Computed values

1. a-In–Ga–Sn–O (23.8 at.% In, 13.9 at.% Ga, 2 at.% Sn and 60.4 at.% O): r2SCAN+rVV10 (remark: a learned potential made the glass; this method failed its lab check; its conductivities tend to be low) Allen-Feldman thermal conductivity (100 K) 0.440 W/(m K), Allen-Feldman thermal conductivity (150 K) 0.582 W/(m K), Allen-Feldman thermal conductivity (200 K) 0.681 W/(m K), Allen-Feldman thermal conductivity (250 K) 0.748 W/(m K), Allen-Feldman thermal conductivity (400 K) 0.852 W/(m K), Allen-Feldman thermal conductivity (500 K) 0.883 W/(m K)
2. a-Sn–Si–W–O (21.8 at.% Sn, 8.1 at.% Si, 2.6 at.% W and 67.5 at.% O): r2SCAN+rVV10 (remark: a learned potential made the glass) Cahill-Pohl minimum thermal conductivity at 300 K 0.90 W/(m K), Cahill-Pohl minimum thermal conductivity at high temperature 0.99 W/(m K), longitudinal speed of sound 4.77 km/s, transverse speed of sound 2.61 km/s